1. Ag2InAlTe4 (I-4), temperature: 900, bands: hse06, carriers: electrons, doping: 19: phonons at Γ and the response to a field (r2SCAN) ε_s (AMSET input) 10.8, effective energy of the polar optical phonons 21 meV
2. Mg2GaAsN4 (I-4), temperature: 300: Boltzmann equation in PET-MAD, on a structure that the potential relaxed and DFT didn't wave-like tunneling fraction of κ_L at room temperature from the Boltzmann transport equation with a machine learning potential 0.20 %, MLIP-BTE ratio of four-phonon to total scattering for heat-conducting modes at room temperature 1.8 %, thermal-conductivity-weighted median phonon mean free path at room temperature from the BTE with a machine-learning interatomic potential 170.6 nm, MLIP lattice thermal conductivity in the a direction at room temperature from the phonon BTE 53.03 W/(m·K), κ_ph,b (300 K, MLIP + BTE) 53.03 W/(m·K), phonon thermal conductivity along the c axis at room temperature from the BTE with an ML potential 58.38 W/(m·K)
3. Co2OsGe4 (I41/a), (103) surface, no spin: DFT-r2SCAN work function Φ 4.75 eV
4. (O2)SbF6 (C2/m): DFT-HSE06 calculated band gap 2.76 eV
5. Ge2Si2IBr (001) surface (P2/m): r2SCAN+rVV10 ionization energy 5.05 eV
6. Sc4SbTe3 (I4/mmm), (100) surface: r2SCAN+rVV10 work function Φ 3.27 eV
7. Mg2Hf2Te4IBr3 (P3m1): DFT-HSE06 calculated band gap 0.00 eV
8. Mg4Sb2S7 (P-1), nonmagnetic calculation: r2SCAN+rVV10 calculated band gap 1.32 eV
9. NaYMgTeSe2 (0001) surface (R3m): DFT-r2SCAN γ_surf 0.43 J/m²
10. RaNiO3 (Imma): DFT-HSE06 average volume per atom 15.8 Å³ per atom
11. CuAgP4 (P-1): DFT-HSE06 calculated band gap 1.21 eV
12. Lu2MoO6 (P2/c): DFT-r2SCAN enthalpy of formation -3.16 eV atom⁻¹
13. KBaInH6 (F-43m): DFT-HSE06 calculated smallest direct gap 3.22 eV, density ρ 3.62 g/cm³
14. Sn7Ir3O20 (Cmmm): DFT-r2SCAN net magnetic moment μ 0.00 μB per atom
15. Ni3Be2Si (P-3m1), (10-10) surface, no spin: DFT-r2SCAN work function Φ 4.60 eV
16. Ca3Ta2N4 (P-3m1): DFT-r2SCAN average volume per atom 14.1 Å³ per atom
17. Ho3MgBi5 (P63/mcm): DFT-r2SCAN density ρ 10.40 g/cm³, decomposition energy (negative if stable) 164 meV per atom, density of states at the Fermi level 0.61 per eV per atom
18. SrCdOS (P63mc), bands: hse06, direction: fastest, kelvin: 300, field: 100, length: 50, height: 1.13: ensemble Monte Carlo (on r2SCAN's valleys corrected by HSE06, with an input set by hand) (remark: with an input chosen by hand, still rising where the simulation ends) peak drift velocity v_p of electrons 1.60 10⁷ cm/s
19. CdZn2As2 (I41/acd), temperature: 300: Boltzmann equation in PET-MAD, on a structure that the potential relaxed and DFT didn't average fractional linewidth Γ/ω at room temperature from the phonon BTE with an ML potential 27.01 %
20. Si7N9 (P21/m): DFT-HSE06 calculated smallest direct gap 2.68 eV
21. CuAu-I GaAlAs2 (112) surface: DFT-r2SCAN ionization energy 5.40 eV
22. Mg10N (R-3m): DFT-r2SCAN shear modulus G 28 GPa, Young's modulus 69 GPa
23. Rb2Tl2HgMn5Te8 (P21212): DFT-HSE06 calculated band gap 1.83 eV
24. Cu2In2TiS4 (P42/mcm): MPB, on r2SCAN+rVV10 with the gap of HSE06 min. pitch of two adjacent waveguides operating at 1310 nm 1015 nm